Task: estimate the TASK on r²SCAN geometries result for heavily lead-doped InP (F-43m, 1.2×10²¹ dopant atoms/cm³ on 6.25% of the indium sites) (neutral dopants in a periodic supercell, lattice constants fixed at the undoped r2SCAN+rVV10 values, without SOC) (remark: not checked against measurements; its carriers are neither clearly free nor bound).
Answer: calculated mean energy of the minority-spin Pb s level in the gap (above the valence band edge) 1.58 eV, calculated bottom of the minority-spin Pb s level in the gap (above the valence band edge) 1.32 eV, calculated top of the minority-spin Pb s level in the gap (above the valence band edge) 1.66 eV, filling of the minority-spin Pb s level in the gap 1 % and share on Pb of the minority-spin Pb s level in the gap 28 %

Q: What does r2SCAN give for an In atom (bonded to 6 O; 3.51 Å from the defect) at an O vacancy (charge +2; the missing O was bonded to 2 In and 1 Ga; nearest metals In at 2.2 Å, In at 2.2 Å, Ga at 2.9 Å, In at 3.1 Å and Ga at 3.2 Å) in a-InGaO (In:Ga = 2:1) (remark: not checked against measurements; a learned potential made the glass; without the cell's charged background, about 0.2 eV higher per unit of positive charge; with the core hole its sign may differ)?
A: The initial-state contribution to the In 1s binding energy shift from the average over In atoms in the defect-free film is 0.13 eV and the initial-state In 1s core-level shift (CLS) from the same atom's binding energy in the pristine structure is -0.17 eV.

Q: What does r2SCAN give for an O atom (bonded to 2 In and 2 Zn; 2.97 Å from the defect) at an O vacancy (charge 0; the missing O was bonded to 2 In and 2 Zn; nearest metals Zn at 1.7 Å, In at 2.1 Å, In at 2.1 Å, Zn at 2.7 Å and Zn at 3.3 Å) in a-InZnO (In:Zn = 1:2) (remark: such values missed their lab check; a learned potential made the glass; it may ionize in a larger cell)?
A: The ¹⁷O C_Q is 2.37 MHz and the EFG tensor asymmetry is 0.66.

Q: What does r²SCAN on PBEsol geometries give for S randomly substituted for W in W (wolfram) in Im-3m (6.0 defects per 100 lattice sites) (remark: not fully relaxed)?
A: The electronic density of states at the Fermi energy, N(E_F) is 0.43 states/(eV atom).

Task: estimate the PBEsol ΔSCF on r²SCAN geometries result for Ga at the Hf position neighboring Ga at the Hf position in ordered Hf0.5Zr0.5O2 in Pc (polar orthorhombic phase, Hf and Zr in alternate (001) planes, charge -2, atom: Ga with 6 O at 1.92 to 2.26 Å, part of the defect) (remark: such values missed their lab check, which had only other elements).
Answer: Ga 2p core-level binding energy shift relative to substitutional Ga on the Hf site in charge state -1 -0.39 eV

Q: What does detailed balance with unit sticking on r²SCAN+rVV10//rev-vdW-DF2 give for AlI at Al-terminated ZrAl3(110) (D0₂₃ phase) (remark: the same calculation in rev-vdW-DF2 missed its lab check on binding energies)?
A: The log10(k_des/s⁻¹) at 200 °C is -9.6, the log10(k_des/s⁻¹) at 300 °C is -5.1 and the log10(k_des/s⁻¹) at 400 °C is -2.0.

Task: estimate the r²SCAN+rVV10 result for the band of the antisymmetric Si-C stretch of CH3 bonded to Si (mixed with the rock of CH3 bonded to Si; skeletal bend at Si bonded to two C, N and O; one mode per cell) at the reacting site after the step SiMe2(NMe2)2 → SiMe2(NMe2)* + NMe2* on pristine m-HfO2(-111) surface (computational cell 1.3 nm² in area) (remark: the product may have lower forms).
Answer: d_avg of the bonds involved in the stretching mode 1.851 Å, Cartesian spring constant between the bonded atoms along the internuclear axis 15.7 eV/Å² and fraction of the band's vibrational character from the assigned motion 57 %

Task: estimate the PBEsol ΔSCF on r²SCAN+rVV10 geometries result for an N atom (in C8H24N4O3Ta; bonded to 2 C and Ta; accepting an H bond from O; N-C 1.46 Å, N-Ta 1.99 Å) of the adsorbed product of the step O-Ta(NMe2)4* + O3 → O-Ta(NMe2)3(NMeCH2-OOOH)* (earlier: Ta(NMe2)5 binds at O-H and loses NMe2 as HNMe2) on α-cristobalite SiO2(101) slab with single (Q3) silanols at a coverage of 4.9 nm⁻² (surface concentration Γ = 0.61 nm⁻²) (remark: its lab check passed, but had no case like this; the product may have lower forms).
Answer: N 1s BE (vs. E_vac of the adsorbate-free surface, one-point calibration to experiment) 404.24 eV

Task: estimate the HSE06 result for C on O's site in bixbyite In2O3 in Ia-3 (charge +3, spin 1/2, about C1 symmetry) (remark: this charge is never the stable one).
Answer: net spin magnetization summed over all C sites 0.07 electrons, net spin magnetization summed over all In sites 0.51 electrons and net spin magnetization summed over all O sites 0.42 electrons

Task: estimate the r²SCAN+rVV10 result for partially F-substituted Si(100)-(2×1):Br (one Br per dimer atom, 0.8 Br nm⁻² exchanged for F) (periodic surface cell, 1.18 nm² in area) (remark: from a provisional projection).
Answer: back-bond strength as mean ICOHP before modification, Si–Si bonds that stay intact at surface Si bonding to 1 added F -5.28 eV and average back-bond ICOHP to Si after surface modification (unbroken bonds, surface Si with 1 added F) -5.45 eV

Task: estimate the r2SCAN result for RuSi (ruthenium monosilicide) in Pm-3m (under isotropic tensile stress).
Answer: minimum phonon frequency over q-points commensurate with a small supercell at an average linear strain of 4% (excluding acoustic modes at Γ, imaginary given as negative) 2.37 THz

Task: estimate the LAK on r²SCAN geometries result for a Zn atom (bonded to 4 O; 3.77 Å from the defect) at an O vacancy (charge 0; the missing O was bonded to 1 Ga and 2 Zn; nearest metals Zn at 1.3 Å, Ga at 1.6 Å, Ga at 2.8 Å, Zn at 2.9 Å and Zn at 3.4 Å) in amorphous oxide with a metal composition of In:Ga:Zn = 1:3:6 (remark: such values missed their lab check; a learned potential made the glass; the sign means little, as η is near 1).
Answer: QCC C_Q for Zn-67 18.1 MHz

Q: What does rev-vdW-DF2//r²SCAN+rVV10 give for the SiHCl3/GaAs(110) adsorption system with a bare substrate (coverage 0.74 per nm², reacted: split into SiHCl2 (on As) and Cl (on Ga), 1 Si-Cl bond opened) (remark: the same calculation in r2SCAN+rVV10 missed its lab check; other products may be lower)?
A: The reactive adsorption energy relative to the gas-phase molecule (negative = exothermic) is -0.95 eV.

Task: estimate the r²SCAN+rVV10 result for the reaction AlMe3 → AlMe2* + Me* (dissociative adsorption) on bare anatase TiO2(101) (1.16 nm² cell).
Answer: pre-reaction HOMO level of the slab relative to E_vac -7.85 eV, lowest unoccupied eigenvalue of the slab prior to the step (E_vac = 0) -4.97 eV and change in outward dipole moment per cell from the initial surface to the transition state 0.20 e Å

Q: What does r²SCAN+rVV10//rev-vdW-DF2 give for the surface reaction CH3NH* → CH3* + NH* on θ-phase CuAl2(101) (Al/Cu termination) (remark: not checked against measurements)?
A: The energy change of the surface reaction, each species adsorbed on its own is -0.38 eV.

Task: estimate the r2SCAN result for an As vacancy near the interface of pseudomorphic Al0.25Ga0.75As on GaAs(001) (3.5 Å into the GaAs from interface 1, at a site bonded to 4 Ga) (remark: one site in one model; one charge is only metastable; the same calculation in HSE06 missed its lab check).
Answer: E_t − E_v (+3/+2), GaAs -0.16 eV, E_t − E_v (+3/+1), GaAs -0.28 eV and E_t − E_v (+2/+1), GaAs -0.40 eV

Q: What does LC-ωPBE-D3(BJ)/SMD//B3LYP-D4 give for OH⁻-induced rupture of the Si–Si bond in the model SiGe cluster SiF3-Si(SiH3)(GeH3)2 in water (associative pathway, 3 additional explicit waters, etchant concentration 1 mol/L) (remark: this method missed its lab check; the change with temperature is unreliable)?
A: The per-bond log10 TST rate (rate in s⁻¹) for 1 M etchant at T = 80 °C is 3.1.

Q: What does rev-vdW-DF2 give for Re5 on S-deficient monolayer MoS2 (freestanding, one S vacancy per 16 top S sites) (lowest-lying isomer found, unreacted with the support) (remark: the same calculation in r2SCAN+rVV10 missed its lab check; each separated part has a vacancy of its own; rests on an intact structure that is metastable against reacting with the surface)?
A: The energy gain per atom on clustering of isolated adatoms (positive if clustering is favorable) is 0.83 eV, the dissociation energy for loss of one atom as an isolated adatom is 0.60 eV and the energy required to break up into separate 3- and 2-atom clusters on the surface is 2.73 eV.

Q: What does r²SCAN+rVV10 give for a wurtzite-type Al0.67Sc0.33N(0001) capacitor with Ti-terminated TiN(111) electrodes at zero bias (8 cation planes thick, ordered alloy with zigzag chains of the rarer cation, rock-salt TiN strained to fit the film, single domain, with 1/3 F added for each outermost cation at its top interface, polarized away from the top interface) (remark: not checked against measurements)?
A: The average out-of-plane polar displacement of cations relative to anions in the bulk is 0.50 Å.

Q: What does HISS give for an O vacancy plus added NH near the interface between amorphous HfO2 and the amorphous InGaZn4O7 beneath it (at a depth of 0.6 Å in amorphous InGaZn4O7 from interface 1) (remark: one site in one model; a nearby site is lower; a lower state of another sort isn't counted; includes a wider rearrangement of the stack; a lower structure may be missing; the passivant doesn't stay bonded at the defect; an unsure charge correction; its depth differs with its charge; not checked against measurements)?
A: The passivation reaction energy (negative if exothermic) exchanging atoms with N2 molecules and H2 molecules, Fermi level at mid-gap of amorphous InGaZn4O7 is -2.18 eV and the energy of the passivation reaction with NH3 that releases H2 (negative = exothermic), E_F at midgap of amorphous InGaZn4O7 is -0.95 eV.

Task: estimate the harmonic transition-state theory on optB88-vdW//rev-vdW-DF2 result for the surface reaction MoOCl4_ad → MoOCl3_ad + Cl_ad on Si-terminated Mo3Si(110) in the presence of 5.2 coadsorbed I per nm² (slab area 1.35 × 10⁻¹⁴ cm² per cell) (remark: the same calculation in rev-vdW-DF2 missed its lab check on clean surfaces' barriers; only an estimate, as no saddle converged; may be too fast, as any rise to the separated fragments isn't counted).
Answer: log10 k_fwd (s⁻¹) at 200 °C 7.1, log10 k_fwd (s⁻¹) at 300 °C 8.1 and log10 k_fwd (s⁻¹) at 400 °C 8.8

Task: estimate the PBEsol + non-self-consistent spin-orbit coupling on rescaled r²SCAN geometries result for a freestanding (101) thin film (t = 0.75 nm) of W2N (ditungsten nitride) in I41/amd ([010] transport at 300 K, slab of 12 atomic layers with two tungsten-terminated surfaces, each cleaved 0.94 Å above the subsurface N/W layer) (remark: not checked against measurements; functionals differ widely on its moments).
Answer: ballistic Landauer conductance per unit width at μ − E_F = -0.2 eV 4.50 G₀/nm, ballistic Landauer conductance per unit width at μ − E_F = -0.1 eV 4.46 G₀/nm, ballistic Landauer conductance per unit width at μ − E_F = +0.1 eV 5.21 G₀/nm and ballistic Landauer conductance per unit width at μ − E_F = +0.2 eV 3.02 G₀/nm

Q: What does HSE06 at r²SCAN's lattice give for Zr at the Al position neighboring a N self-interstitial in 2H-aluminium nitride (charge 0, Cs symmetry, local vibrational mode: the only one)?
A: The ν_harm is 1162 cm-1.

Task: estimate the HSE06 ΔSCF on r²SCAN geometries result for Ca at the Al position neighboring a Cu interstitial in corundum (aluminum(III) oxide) (charge 0, atom: Al with 6 O at 1.80 to 2.14 Å and 1 Cu at 2.17 Å, 2.2 Å from the defect) (remark: such values missed their lab check, which had only other elements).
Answer: Al 2p binding energy shift with respect to the pristine bulk -0.14 eV